First-principles data

rev-vdW-DF2 predicts that Al(CH3CH(CH2)CH3)3 adsorbed on Al-terminated RuAl(100) precovered with 1.9 tmm per nm² (1.61 nm² cell, tmm: trimethylenemethane) (remark: this method missed its lab check on clean surfaces; it binds differently on the clean surface) has a ΔE_ads relative to the clean surface (positive = weaker adsorption) of 0.76 eV.
r²SCAN+rVV10//rev-vdW-DF2 predicts that the reaction SiH2Cl2* → SiH2Cl* + Cl* on Si-terminated Mo3Si(110) precovered with 14.8 F per nm² (1.35 nm² cell) (remark: the same calculation in rev-vdW-DF2 missed its lab check on clean surfaces' barriers; the layer has a lower arrangement that the search missed; the surface itself rearranges; counts from the reactant's rearranged layer; the top may be too high, as its layer is in a higher form than the reactant's; may include a further rebuilding of the surface; it binds differently on the clean surface) has a ΔE_TS relative to the clean surface (gas-phase reference for both) of 3.23 eV.
rev-vdW-DF2 gives the reaction 1/2 [CoCl2]2(g) + 5/6 Si3H8(g) → CoSi2(s) + 1/2 SiCl4(g) + 10/3 H2(g) (remark: this method missed its lab check, putting depositions too far uphill) an electronic energy change of the reaction, ΔE of -4.23 eV, a Gibbs free energy of reaction at 200 °C and 1 bar partial pressure of each gas of -5.20 eV, a Gibbs free energy of reaction at 300 °C and 1 bar partial pressure of each gas of -5.38 eV and a Gibbs free energy of reaction at 400 °C and 1 bar partial pressure of each gas of -5.55 eV.
r²SCAN+rVV10 predicts that substitutional Mg_Hf defect at the (010) 180° domain wall of Pca2_1 HfO2 (tetragonal order parameter of equal sign on both sides, polar layers in registry, charge q = -2, defect at (0, 0, 0) referred to the nonpolar parent cell, 53 Å² of wall per defect) has a shortest Mg bond length at the most stable site at the domain wall of 2.04 Å, a Bader charge of Mg at its most stable site at the domain wall of 1.78 e, a shortest magnesium bond in the energetically preferred domain of 2.04 Å and a Bader charge of Mg in its preferred domain of 1.78 e.
rev-vdW-DF2 on r²SCAN+rVV10 geometries predicts that the reaction Si-O + HCl → Si-Cl + H-O of one molecule with one Si-O bond in amorphous HfSiO4 (mean over 2 typical bonds) (remark: barely checked against measurements; a learned potential made the glass; probably about 0.2 eV too low, to judge by coupled cluster on molecules; the search is unsure in glasses with a metal; many such bonds gave no path; the molecule may have easier ways to react; at some sites the attacked bond doesn't fully break) has a transition-state energy relative to the gas-phase molecule and pristine glass of 2.27 eV.
HSE06 + transition-state theory with a kT/h prefactor predicts that a C_3≡Si• defect near the interface of SiO2 on the polar faces of 4H-SiC (0.8 Å into the 4H-SiC from interface 1, the Si face, (0001), of 4H-SiC against SiO2, total charge 0, reaction: Si-F → bare Si + F in a nearby bond) (remark: one path at one site in one model; the bonds that change differ from those named; not checked against measurements) has a log₁₀ k₊ (k₊ in s⁻¹) at 125 °C of -11.5, a log₁₀ k₊ (k₊ in s⁻¹) at 400 °C of -1.3, a decimal log of the backward reaction rate in 1/s at 125 °C of 8.9 and a decimal log of the backward reaction rate in 1/s at 400 °C of 10.8.
HSE06 on r²SCAN geometries predicts that an H atom (neighbours Ga at 1.56 Å (which has 3 O), Zn at 2.11 Å (4 O); nearest O at 2.54 and 2.69 Å) at an O vacancy holding one H (charge +1; as H on metal; the missing O was bonded to 2 Ga and 1 Zn; nearest metals Ga at 1.6 Å, Zn at 2.3 Å, Ga at 2.8 Å, Ga at 2.8 Å and Ga at 3.2 Å) in amorphous ternary oxide containing gallium and zinc in a mole ratio of 5 to 1 (remark: such values missed their lab check, which had only other elements; a learned potential made the glass) has a nuclear quadrupole coupling constant C_Q of ²H of 0.079 MHz and an asymmetry η_Q of the quadrupole coupling tensor of 0.11.
harmonic transition-state theory on RPBE//rev-vdW-DF2 gives the reaction dmap* → CH3N(CH3)CH2C(CH3)O* + H* on Ni-terminated δ-Ni2Si(100) (axes b < a < c) precovered with 15.3 Si per nm² (1.05 nm² cell, dmap: 1-dimethylamino-2-propoxide) (remark: a structure isn't fully relaxed) a log10 k_fwd (s⁻¹) at 200 °C of -6.3, a log10 k_fwd (s⁻¹) at 300 °C of -2.8 and a log10 k_fwd (s⁻¹) at 400 °C of -0.4.
PBEsol ΔSCF on r²SCAN+rVV10 geometries gives a Hf atom (bonded to 4 N, and to 2 Ru of the surface) of intact adsorbed Hf(NEt2)4 on bare (0001)-oriented ruthenium surface (at a coverage of 0.63/nm²) (remark: not checked against measurements; less sure for a transition metal in a compound) a core-level Hf 4f7/2 binding-energy shift (relative to Hf bonded to 4 N in gaseous Hf(NEt2)4, after adding the adsorbate-free surface's work function) of 0.44 eV.
DFT-HSE06 gives C on O's site next to Si on Zr's site in monoclinic ZrO2 in P21/c (charge +3, spin 1/2, on the O site with 3 Zr at a mean 2.09 Å, about C1 symmetry, nucleus: Zr with 7 O at 2.05 to 2.46 Å, 3.21 Å from the atom with the most spin) (remark: the isotropic part is numerically unsure by about 3 MHz; the isotropic part lacks core polarization) a smallest-magnitude principal value of the ⁹¹Zr hyperfine tensor of -22.7 MHz, a zirconium-91 principal hyperfine coupling (intermediate in magnitude) of -22.9 MHz and a zirconium-91 principal hyperfine coupling (largest in magnitude) of -31.2 MHz.
DFT-r2SCAN predicts that Al diffusion along the coincidence interface of Mo(110) with Ti-terminated TiN(111) (matched at 14:13 surface cells, rotated by 0.8°, TiN strained by 0.2% and -2.7%) (remark: this method missed its lab check; an idealized interface) has a Q ∥ [-111] (incl. any defect formation) of 4.18 eV and a Q ∥ [1-12] (incl. any defect formation) of 4.18 eV.
LAK on r²SCAN geometries gives an O atom (bonded to 2 Ga and 2 Zn; to 2 Ga and 1 Zn without the defect; 3.18 Å from the defect) at an O vacancy (charge 0; the missing O was bonded to 4 Zn; nearest metals Zn at 1.6 Å, Zn at 1.7 Å, Zn at 1.8 Å, Zn at 1.8 Å and Ga at 3.5 Å) in amorphous In-Ga-Zn oxide (In:Ga:Zn = 1:1:4) (remark: such values missed their lab check; a learned potential made the glass) an oxygen-17 quadrupolar coupling C_Q of 4.03 MHz.
DFT-HSE06 gives a Si atom (bonded to 3 N at 1.73 to 1.80 Å; 1.7 Å from the defect's centre; 4.5 Å into the amorphous Si3N4 from the interface at the Ga face (0001) of GaN) at an N vacancy (charge 0; spin moment 1 μB; 3.4 Å into the amorphous Si3N4 from the interface at the Ga face (0001) of GaN) in a stack of polar-oriented GaN with Si3N4 overlayers (remark: one small model of the interface) a silicon partial atomic charge (IAO scheme, ground state) of 1.06 e.
RPBE on rescaled r²SCAN geometries gives an isolated 1.06 nm thick (01-12) slab of Pt2Al3 in P-3m1, No. 164 (conduction along [2-1-10] at 300 K, 15 atomic planes thick) (remark: not checked against measurements) a width-normalized ballistic conductance at ΔE_F = -0.2 eV of 7.25 G₀/nm, a width-normalized ballistic conductance at ΔE_F = -0.1 eV of 6.95 G₀/nm, a width-normalized ballistic conductance at ΔE_F = +0.1 eV of 6.29 G₀/nm and a width-normalized ballistic conductance at ΔE_F = +0.2 eV of 5.46 G₀/nm.
DFT-r2SCAN gives NbAl3 in I4/mmm, No. 139 (D0₂₂ type, tensile loading along [001] superimposed on 2 GPa hydrostatic tension held fixed, remaining stresses relaxed, stress and strain referred to the hydrostatically stretched state) (remark: past the first instability in r2SCAN) a tensile Cauchy stress σ at a strain of 17.5% of 28.7 GPa, a tensile Cauchy stress σ at a strain of 20% of 29.8 GPa, a tensile Cauchy stress σ at a strain of 22.5% of 30.4 GPa, a tensile Cauchy stress σ at a strain of 25% of 30.4 GPa, a tensile Cauchy stress σ at a strain of 27.5% of 30.0 GPa and a tensile Cauchy stress σ at a strain of 30% of 29.3 GPa.
DFT-PBEsol gives Co diffusing interstitially in sinoite (Si2N2O) (path: the lowest for long-range travel along one line, charge +1) (remark: a rival form or path lies close; the supercell may bias an open shell's anisotropy; not checked against measurements) a lowest principal component of the activation elastic dipole tensor, transition state minus the orientation average of the ground state (positive if the crystal expands) of 4.4 eV, a second-largest eigenvalue of the migration dipole tensor P_sad − ⟨P_gs⟩, ground state averaged over its orientations, positive sign for dilation of 4.7 eV and a largest principal value of the saddle-point elastic dipole tensor relative to the orientationally averaged ground-state dipole tensor (positive for lattice expansion) of 8.0 eV.
TASK on r²SCAN+rVV10 geometries predicts that a shorted capacitor of wurtzite Al0.67Sc0.33N (0001) on Mo(110) and under W(110) (8 cation planes thick, ordered alloy with zigzag chains of the rarer cation, bcc Mo and bcc W strained to fit the film, abrupt single-domain model) (remark: not checked against measurements) has an average electron barrier of the two contacts, poled up minus poled down of 0.12 eV.
optB88-vdW//rev-vdW-DF2 gives CH3C(CH)NC(a) → CH3CCH(a) + CN(a), NiSi(111), Ni/Si termination (remark: not checked against measurements; the surface itself rearranges) a reaction energy at infinite separation of the adsorbed species of -0.55 eV.
PBEsol on HSE06 geometries gives a B atom occupying an Al lattice site adjacent to an Al monovacancy (BAl–VAl) in wurtzite AlN in P6_3mc, No. 186 (charge -1, spin 1, about C1 symmetry, nucleus: Al with 4 N at 1.87 to 1.93 Å, 4.72 Å from the atom with the most spin) a ²⁷Al nuclear quadrupole coupling constant (NQCC) of 6.17 MHz and a ∫(ρ↑ − ρ↓) dV over the atom's Voronoi cell of 0.000 electrons.
r²SCAN molecular dynamics predicts that one impact of a neutral 50 eV Ar atom on rearranged form of amorphous Al2O3 with F (incident along the normal, aimed at a point 0.1 Å from the highest Al atom, on a line that passes 0.84 Å from F 1.3 Å above the top and 0.10 Å from Al at the top, slab at 0 K, depths below the host's highest atom, negative above it) (remark: one trajectory, not a mean; a learned potential made the glass) has a depth z of the projectile 0.8 fs into the simulation of -4.44 Å, a depth z of the projectile 5 fs into the simulation of -3.79 Å, a depth z of the projectile 9.2 fs into the simulation of -3.14 Å, a depth z of the projectile 13.4 fs into the simulation of -2.52 Å, a depth z of the projectile 19 fs into the simulation of -1.84 Å and a depth z of the projectile 25.6 fs into the simulation of -1.26 Å.
DFT-r2SCAN predicts that monoclinic HfO2, space group P21/c, doped with potassium (6.25% of cation sites) and containing 4.69% compensating oxygen vacancies (zero stress, one Hf30K2O61 special quasirandom structure (SQS)) (remark: not checked against measurements; the polar phase is strongly distorted) has a relative energy with respect to the ferroelectric Pca2_1 phase of -50.4 meV per formula unit.
r²SCAN+rVV10 predicts that SiHMe3 adsorbed on fluorinated wurtzite ZnO(10-10), with 11.9 F per nm² (molecular adsorption, coverage 0.75 nm⁻²) (remark: not checked against measurements; the surface is metastable, as it has a lower form) has an energy of adsorption, negative when adsorption is favorable of -0.72 eV.
r²SCAN+rVV10 predicts that an O atom (in ClMoO2; bonded to Mo, and to 2 Ni of the surface) of reacted MoO2Cl2 (split into ClMoO2 (on Ni) and Cl (on Ni)) on bare (111)-oriented nickel surface (at a coverage of 1.20/nm²) (remark: other products may be lower) has an interatomic distance between bonded O and Mo atoms of 1.80 Å, a minimum O–Ni bond distance to the substrate of 2.03 Å, a largest O(adsorbate)–Ni(surface) bond distance of 2.18 Å and a vertical distance above the highest heavy atom of the adsorbate-free surface of 1.8 Å.
DFT-r2SCAN predicts that a Si atom occupying an Al lattice site adjacent to an Al monovacancy (SiAl–VAl) in rhombohedral LaAlO3 in R-3c, No. 167 (net charge -2 e) (remark: such values missed their lab check, which had only other elements) has a La 3d XPS binding energy shift from the pristine host (initial-state approximation, one atom 2.6 Å away from the defect center) of -0.20 eV, an initial-state Al 2p BE shift vs. the perfect crystal (avg. of 2 atoms, 4.3 Å from defect center) of -0.45 eV, an initial-state La 3d BE shift vs. the perfect crystal (avg. of 3 atoms, 4.5 Å from defect center) of -0.25 eV and an Al 2p XPS binding energy shift from the pristine host (initial-state approximation, one atom 5.8 Å away from the defect center) of -0.45 eV.